First-principles data

| formula | symmetry | method | net magnetization [μ_B/atom] |
|---|---|---|---|
| KGdMo2O8 | P-1 | PBE+U | 0.58 |